Simulation summary

The (10-10) surface of AlGdNi (space group P-62m, hexagonal) (film thickness 17.7 Å) was studied in GGA-PBEsol, where its magnetic moment per atom equals 2.41 μ_B/atom. Ge substituting for Si (next to 4 Ni, 2 Rh and 4 Si) in RhNiSi2 (space group P4mm) (1 in 16) was studied in r²SCAN, where its substitutional energy equals 0.61 eV. Within r²SCAN, a zirconium substitutional on titanium (site 3 of 3) in MgN6Ti5 (space group C2/m, monoclinic) (site fraction 1/15) is found to have a lattice parameter a of 5.221 Å, a b-axis length of 9.036 Å, a lattice constant c of 5.219 Å, an average distance from the impurity site to the 6 nearest atoms of 2.179 Å and a ΔV/V (per-atom volumes) of 1.839 %. Cd4Zn2Se5Te (space group P3m1) was studied in r²SCAN, where its computed max. energy gap near E_F equals 0.346 eV and its computed HOMO-LUMO gap equals 0.346 eV. Within optB88-vdW, a neutral vacancy on the iridium sublattice in AgBa2IrN (space group P4/mmm, tetragonal) (30-atom supercell, referenced to the pure elements) (remark: doubtful: it includes the strain energy of another functional's geometry) is found to have an E_form of 2.55 eV. The (010) surface of B2FeMn (space group Amm2, orthorhombic) (film thickness 7.2 Å) was studied in GGA-PBEsol, where its magnetic moment per atom equals 0.85 μ_B/atom. Within PBEsol+D3(BJ), the (11-20) surface of potassium metathioborate (space group R-3c, rhombohedral) (film thickness 7.8 Å) is found to have an ionization potential of 3.70 eV. The (001) surface of AlGaHf (space group P4/nmm, tetragonal) (film thickness 20.9 Å) was studied in GGA-PBEsol, where its surface energy per unit area equals 1.70 J m-2. Within r2SCAN+D3(BJ), hafnium disulfide (space group Fd-3m, cubic) is found to have a mean atomic volume of 22.6 Å³ per atom. Within GGA-PBEsol, Au substituting for Pt (10-fold site) in Pt3Si (space group Pnma) (8.33% Au) is found to have a DOS within ~0.4 eV of E_F of 0.338 states/eV per atom. Within r²SCAN, Au4Ge3Sr2Zn (space group P-4m2, tetragonal) is found to have a lattice parameter a of 4.489 Å and a lattice constant c of 10.57 Å. The (100) surface of InLa2Ni2 (space group P4/mbm, tetragonal) (film thickness 7.5 Å) was studied in PET-MAD-S 1.6 (machine-learned potential), where its surface energy per unit area equals 1.03 J m-2. Within GGA-PBEsol, the (010) surface of CaRb2S4Zn2 (space group C2/m, monoclinic) (film thickness 7.9 Å) is found to have a computed electronic band gap of 1.58 eV. A neutral Fe-on-Ir antisite in FeIr4Co3 (space group I4/mmm) (32-atom cell, from the pure elements) was studied in GGA-PBEsol, where its E_form equals 0.11 eV. Within GGA-PBEsol, the (100) surface of AgBiSn (space group I4mm, tetragonal) (film thickness 6.7 Å) is found to have a surface energy per unit area of 0.51 J m-2. Sr2Cu2SbAs (space group Imma) was studied in GGA-PBEsol, where its formation energy from the elements equals -0.67 eV atom⁻¹.